Calculated properties

Within r2SCAN ΔSCF, the nearest metal to an H on metal at an O vacancy holding one H (charge -1; with two electrons trapped on metals) in amorphous Ga-Zn oxide (Ga:Zn = 1:5) (remark: not checked against measurements; a learned potential made the glass; some sites may ionize in a larger cell; most sites are probably less stable than at charge +1) is found to have a Zn 2p XPS BE shift variability between sites where the probed atom is Zn (1 SD, n = 5) of 0.30 eV.
Within LAK ΔSCF on r2SCAN geometries, the nearest metal to an H on metal at interstitial H (charge -1) in amorphous InGaZnO_x (In/Ga/Zn molar ratio 1/3/2) (remark: not checked against measurements; a learned potential made the glass; some sites aren't minima in HSE06; some sites include a lasting rearrangement of the glass; most sites probably have a lower form) is found to have a Zn 2p XPS BE shift variability between sites where the probed atom is Zn (1 SD, n = 10) of 0.26 eV.
Within LAK ΔSCF on r2SCAN geometries, a metal with a share of the trapped electrons at interstitial H (charge -1; with two electrons trapped on metals) in low-density non-crystalline InGaZnO4 (mass density 5.53 g/cm³) (remark: not checked against measurements; a learned potential made the glass; most sites may ionize in a larger cell; some sites include a lasting rearrangement of the glass; most sites are probably less stable than at charge +1) is found to have a Zn 2p XPS BE shift variability between sites where the probed atom is Zn (1 SD, n = 8) of 0.20 eV.
Within LAK ΔSCF on r2SCAN geometries, the nearest metal to an H on metal at an O vacancy holding one H (charge -1; with two electrons trapped on metals) in amorphous InGaZnO_x (In/Ga/Zn molar ratio 4/2/3) (remark: not checked against measurements; a learned potential made the glass; most sites may ionize in a larger cell; most sites are probably less stable than at charge +1) is found to have a Zn 2p XPS BE shift variability between sites where the probed atom is Zn (1 SD, n = 5) of 0.21 eV.
The metal atom (of those within 4 Å) whose 1s level changes most at interstitial H (charge +1) in amorphous In-Ga-Zn oxide (In:Ga:Zn = 2:1:1) was studied in HSE06 ΔSCF on r2SCAN geometries (remark: not checked against measurements; a learned potential made the glass; some sites aren't minima in HSE06; some sites include a lasting rearrangement of the glass), where its Zn 2p XPS BE shift variability between sites where the probed atom is Zn (1 SD, n = 6) equals 0.23 eV.
Within LAK ΔSCF on r2SCAN geometries, the metal atom (of those within 4 Å) whose 1s level changes most at an O vacancy (charge +2) in amorphous InGaZnO_x (In/Ga/Zn molar ratio 5/1/3) (remark: not checked against measurements; a learned potential made the glass; most sites include a lasting rearrangement of the glass) is found to have a Zn 2p XPS BE shift variability between sites where the probed atom is Zn (1 SD, n = 6) of 0.46 eV.
Within r2SCAN ΔSCF, the nearest metal to an H on metal at interstitial H (charge -1) in amorphous InGaZnO_x (In/Ga/Zn molar ratio 2/1/3) (remark: not checked against measurements; a learned potential made the glass; some sites aren't minima in HSE06; most sites probably have a lower form) is found to have a Zn 2p XPS BE shift variability between sites where the probed atom is Zn (1 SD, n = 4) of 0.45 eV.
Within r2SCAN ΔSCF, a metal with a share of the trapped electrons at an O vacancy holding one H (charge -1; with two electrons trapped on metals) in amorphous InGaZnO_x (In/Ga/Zn molar ratio 1/3/6) (remark: not checked against measurements; a learned potential made the glass; most sites may ionize in a larger cell; some sites include a lasting rearrangement of the glass; most sites are probably less stable than at charge +1) is found to have a Zn 2p XPS BE shift variability between sites where the probed atom is Zn (1 SD, n = 9) of 0.32 eV.